H2* + O* → OH* + H* over Ru(10-15) at an O precoverage of 8.9 per nm², in-plane cell area 1.35 nm² | harmonic transition-state theory on rev-vdW-DF2 (remark: this method missed its lab check on clean surfaces' barriers; the layer rearranges into a higher form than its reference, and a lower one may exist; the search may have missed a lower arrangement of the layer) | log10 of the forward reaction rate per site in s⁻¹ at unit coverages and 200 °C: 7.8 | log10 of the forward reaction rate per site in s⁻¹ at unit coverages and 300 °C: 8.5 | log10 of the forward reaction rate per site in s⁻¹ at unit coverages and 400 °C: 9.0
H3PO4-mediated Si–N bond scission in the SiCN model cluster SiF3-N(CH3)SiH3 in water, 3 additional explicit water molecules, 1 M etchant, associative mechanism | ωB97M-V/SMD//B3LYP-D4 (remark: this method missed its lab check; no saddle was found, so a constrained structure stands in for it) | electronic energy of the fourth transition state relative to the separated reactants (Si-N breaks and H transfer): -53.1 kJ/mol
Rh in place of one Nb atom 2.2 Å below the Nb(110) surface | rev-vdW-DF2 | perpendicular height of rhodium measured from the outermost atoms of the clean surface: -2.29 angstrom | Δr(Rh) relative to the lattice site: 0.05 angstrom | shortest Rh–Nb distance: 2.75 angstrom | Bader charge on Rh: -1.26 e | largest shift in a host atom's position: 0.08 angstrom
Aurivillius-phase strontium bismuth tantalate (space group No. 36), interstitial gold atom | DD-RSH-CAM (remark: a lower state may be missing; spin-orbit coupling matters here, and is left out; less sure for a partly filled d or f shell; this method missed its lab check) | (3+/1+) level relative to the valence band maximum: 1.96 eV | (3+/1+) level's depth below the conduction band minimum: 2.47 eV | (1+/1-) level relative to the valence band maximum: 3.82 eV | (1+/1-) level's depth below the conduction band minimum: 0.61 eV
an O vacancy with added H and OH near the interface of amorphous SiO2 on monolayer MoS2, 1.8 Å into the amorphous SiO2 from interface 1 | r²SCAN+rVV10 (remark: one site in one model; this method missed its lab check) | d(O-H), q = 0: 0.965 angstrom | oxygen–hydrogen harmonic stretching wavenumber, charge state 0: 3755 cm-1 | anharmonic O-H stretch wavenumber, charge state 0: 3571 cm-1 | harmonic O-D stretch wavenumber at charge state 0: 2734 cm-1 | anharmonic O-deuterium stretching vibrational frequency in the 0 charge state: 2636 cm-1
β2(2×4) reconstruction of otherwise bare GaAs(001), reaction PH3(g) + CH3* → PH2* + CH4(g) (exchange with a surface group; the molecule's H atom bonds to the surface group's C atom, and the rest of the molecule stays on the surface) at a surface Ga atom at the trench's edge, H on an adjacent As, 2.55 nm² surface cell | r²SCAN+rVV10 (remark: not checked against measurements) | E_a (relative to the adsorbed state): 1.34 eV | transition-state energy relative to the separated reactants: 0.52 eV | reverse barrier height with respect to the products in their adsorbed state: 0.97 eV
a shorted capacitor of polar (Pca21) Hf0.5Zr0.5O2 (001) between W(110) electrodes, 8 cation planes thick, ordered alloy, bcc W strained to fit the film, abrupt single-domain model, polarization counted from cubic fluorite, with Ta in place of the metal of the electrode's first plane at its top interface, polarized toward the top interface | PBEsol with a finer k-mesh on r²SCAN+rVV10 geometries (remark: the same calculation in HSE06 missed its lab check) | conduction-band offset from the electrode Fermi level (P away from the interface): 1.28 eV | Schottky barrier for electrons Φ_Bn (P toward the contact): 1.21 eV | hole SBH at the interface on the tail side of the polarization vector: 2.76 eV | hole Schottky barrier height with polarization pointing toward the interface: 2.83 eV
Mo(110)-(2×1) with 0.5 ML of O in threefold hollow sites, C atom (in C11H19O2; bonded to H and 2 C) of reacted 2,2,6,6-tetramethyl-3,5-heptanedione (enol) (split into C11H19O2 (on Mo) and H (on O)), adsorption density 0.55 nm⁻² | RPBE ΔSCF on r²SCAN+rVV10 geometries (remark: its lab check passed, but had no case like this; other products may be lower) | binding energy of the C 1s photoemission line (zero at the Fermi level, calibrated using one measured line): 283.96 eV
Rh(C2H4)2(acac) + SiH2Cl2 → Rh(SiH2Cl)(C2H4)2(acac)Cl (gas phase, oxidative addition), acac: acetylacetonate | ωB97X-D3(BJ) | distance in the product between the formerly bonded Si and Cl atoms: 2.70 angstrom | MBO of the broken Si–Cl bond in the product: 0.22 | Rh-Si distance in the product (new bond): 2.29 angstrom | Rh–Si Mayer bond order in the product (new bond): 0.86 | Rh-Cl distance in the product (new bond): 2.32 angstrom | Rh–Cl Mayer bond order in the product (new bond): 0.86
Au(111) surface carrying 10.3 adsorbed chlorine atoms per nm², with no termination before adsorption, reaction 1/2 Cl2(g) → Cl(surface), surface area of 0.87 nm² per cell | r²SCAN+rVV10 (remark: this method missed its lab check; a rebuilt layer, which a real surface needn't reach) | mean energy of reaction for building up this coverage from zero: -1.00 eV | mean ΔE_rxn from 6.9 nm⁻² up to this coverage: -0.60 eV
gas-phase abstraction reaction of CrO2Cl2 with CH3 to give CrO2Cl and CH3Cl | transition-state theory with Eckart tunneling on ωB97M-V//ωB97X-D3(BJ) (remark: not checked against measurements) | log10 of the fraction of collisions leading to reaction at 100 °C (high-pressure limit): -3.9 | log10 of the fraction of collisions leading to reaction at 200 °C (high-pressure limit): -3.7 | log10 of the fraction of collisions leading to reaction at 300 °C (high-pressure limit): -3.6 | log10 of the fraction of collisions leading to reaction at 400 °C (high-pressure limit): -3.5
bixbyite indium oxide (space group No. 206), arsenic-on-oxygen substitution, M_tot = 1 μ_B at q = +4, M_tot = 0 μ_B at q = +3 | DD-r²SCAN (remark: it has rearranged away from the named sites; one charge is never the lowest (negative U); from an extrapolated curve; such barriers missed their lab check, and real ones can be far lower) | classical electron capture barrier at charge +4 from the configuration coordinate diagram: 0.09 eV
the reactant complex of the gas-phase protolysis Ir(CH3O)F5 + CH3OH → Ir(CH3O)2F4 + HF, quartet | ωB97M-V//ωB97X-D3(BJ) (remark: not checked against measurements; strong spin-orbit coupling is left out) | enthalpy change from the free reactants at 298 K: -36.5 kJ/mol
low-density amorphous InGaZnO4 (5.53 g/cm³), O atom (bonded to 1 In, 1 Ga and 1 Zn; 3.32 Å from the defect) at an O vacancy (charge 0; the missing O was bonded to 2 In and 2 Ga; nearest metals Ga at 1.8 Å, In at 1.9 Å, Ga at 2.4 Å, In at 2.6 Å and Ga at 3.4 Å) | HSE06 on r²SCAN geometries (remark: such values missed their lab check; a learned potential made the glass) | oxygen-17 quadrupolar coupling C_Q: 5.56 MHz
amorphous mixed oxide of indium, gallium and zinc in the atomic proportions 1:1:2, O atom (neighbours Zn at 1.92 Å (which has 4 O), Zn at 1.95 Å (4 O), In at 2.02 Å (5 O)), defect-free, melt-quenched sample 5, broadened by 1 eV, energy scale aligned to the experimental peak of ZnO | r²SCAN with half a core hole (remark: not checked against measurements; a learned potential made the glass) | X-ray absorption cross-section σ at O K-edge peak 1 of 4: 0.73 Mb | O K-edge absorption cross section at the 2nd of 4 peaks: 0.72 Mb | oxygen K-edge X-ray absorption cross section at peak 3 of 4: 0.91 Mb | O K-edge absorption cross section at the 4th of 4 peaks: 0.57 Mb
diffusion of the interstitial O along the coincidence interface of C54 TiSi2(001) with N-terminated TiN(111), coincidence cell of 7:19 surface cells, in-plane misorientation 4.2°, TiN slab strained by -3.1% and -3.6%, a axis shortest and c axis longest | RPBE (remark: the same calculation in r2SCAN missed its lab check; an idealized interface; some host atoms leave their sites in the lowest form) | diffusion barrier along [110]: 1.28 eV | in-plane migration barrier perpendicular to [110]: 1.28 eV | lowest-direction migration energy relative to bulk: 0.93 eV | migration barrier in the easiest direction minus the bulk's, plus the segregation energy: -1.47 eV
oxygen vacancy (V_O) in the vicinity of the HfSiO4/Si(001) interface, 0.7 Å deep in amorphous HfSiO4, measured from interface 2, the lower (001) face of Si, at a site with 2 Hf and 1 Si nearest neighbours | HISS (remark: one site in one model; shallow levels aren't counted; a lower structure may be missing) | energetically favored charge state with E_F at the VBM of silicon: 2 e | q(E_F = E_C), Si: 0.00 e
hydroxylated α-Al2O3(0001), with 15.3 bridging OH per nm², C atom (in C3H7AlO; bonded to 3 H and C; one of 2 alike) of the adsorbed product of the step O-H* + O-AlMe(OiPr)* → (O)2Al(OiPr)* + CH4 (earlier: AlMe2(OiPr) monomer binds at O-H and loses Me as CH4), coverage 0.73 per nm² | r²SCAN on r²SCAN+rVV10 geometries (remark: the product may have lower forms) | ground-state QTAIM charge of C: -0.01 e
boron nitride (space group No. 216), antisite boron on the nitrogen sublattice, M_tot = 0 μ_B at q = +4, M_tot = 1 μ_B at q = +3 | HSE06 hybrid DFT (remark: one charge is never the lowest (negative U); an unsure charge correction) | (4+/3+) level relative to the valence band maximum: 0.71 eV | (4+/3+) level's depth below the conduction band minimum: 5.08 eV
dissociation of adsorbed CH3OH into adsorbed CH3 and OH on Ir(211) with 1.6 ethylcyclopentadienyl (EtCp) per nm² already adsorbed, in-plane cell area 1.82 nm² | r²SCAN+rVV10//rev-vdW-DF2 (remark: the same calculation in rev-vdW-DF2 missed its lab check on clean surfaces' barriers; the clean surface's cell may differ in width) | transition-state destabilization relative to the clean surface, both energies referenced to the gas (positive = less stable): 0.08 eV
w-aluminum nitride, vacancy–hafnium complex (V(Al)–Hf(Al)), charge 0, spin 1, about Cs symmetry, nucleus: Hf with 5 N at 1.95 to 2.60 Å, part of the defect, 4.3 Å from the atom with the most spin | r²SCAN on HSE06 geometries | site spin magnetisation (Voronoi-cell integration): 0.006 electrons
bare W(110), ordered monolayer of the phosphonic acid C11H26NO3P (R-PO(OH)2 → RPO3H* + ½ H2, R = 11-aminoundecyl), 3.54 molecules per nm², 1 per cell | optB88-vdW on rev-vdW-DF2 geometries (remark: not checked against measurements; noisy by about 0.05 eV) | work function of the bare surface: 5.06 eV
gaseous SiF3(OPh), name: trifluoro(phenoxy)silane | G0W0@ωB97X-D3(BJ)//ωB97X-D3(BJ) (remark: not checked against measurements) | binding energy of occupied level 20 counted down from the HOMO, degenerate levels counted once: 20.4 eV | binding energy of occupied level 21 counted down from the HOMO, degenerate levels counted once: 21.1 eV | binding energy of occupied level 22 counted down from the HOMO, degenerate levels counted once: 24.0 eV | binding energy of occupied level 23 counted down from the HOMO, degenerate levels counted once: 26.8 eV | binding energy of occupied level 24 counted down from the HOMO, degenerate levels counted once: 32.7 eV | binding energy of occupied level 25 counted down from the HOMO, degenerate levels counted once: 38.0 eV
the gas-phase abstraction Cu(iPr-amd) + O → Cu(CH3CH(CH2)NC(CH3)NCH(CH3)CH3) + OH, iPr-amd: N,N'-diisopropylacetamidinate | ωB97M-V//ωB97X-D3(BJ) (remark: this method missed its lab check on transition metals' reaction enthalpies) | ΔH of reaction at 298 K: -31.9 kJ/mol | Δ_rG(100 °C, 1 bar): -38.7 kJ/mol | Δ_rG(200 °C, 1 bar): -40.8 kJ/mol | Δ_rG(300 °C, 1 bar): -43.0 kJ/mol | Δ_rG(400 °C, 1 bar): -45.3 kJ/mol